Computed values

With r²SCAN+rVV10, we obtain for the reaction Si-CH3 + H2 → Si-H + CH4 of one molecule with one Si-CH3 bond in amorphous hydrogenated silicon carbide (a-SiC:H) containing 42 at.% hydrogen (Si40C44H60 model) (at one 1.88 Å bond picked for a low transition state and for a low product, with the attacked Si bonded to 2 C and 2 Si, and the leaving C to 3 H and 1 Si at angles of 108°, 109° and 114° to the bond, at the transition state) (remark: the glass is a bond-switching model; other bonds change too) a wavenumber of the imaginary mode with the remaining glass immobilised of 1527 cm⁻¹, a distance between the attacked Si and the leaving C of 2.21 Å, a d(Si–H) between the attacked atom and the attacking atom from the molecule of 1.73 Å, a r(attacking H···transferred H) of 1.04 Å and a C(leaving)–H(transferred) distance of 1.46 Å.
With r²SCAN+rVV10, we obtain for the reaction Si-O + HF → Si-F + H-O of one molecule with one Si-O bond in SiO2 glass (at one 1.63 Å bond picked for a low transition state, with the attacked Si bonded to 4 O, and the leaving O to 2 Si at an angle of 125° to the bond, at the transition state) (remark: a learned potential made the glass) a wavenumber of the imaginary mode with the remaining glass immobilised of 514 cm⁻¹, a distance between the attacked Si and the leaving O of 1.78 Å, an interatomic distance from the attacked Si center to the F of the reacting molecule of 1.94 Å, an internuclear distance r from the transferred H to the F of the attacking molecule of 1.18 Å and an O(leaving)–H(transferred) distance of 1.19 Å.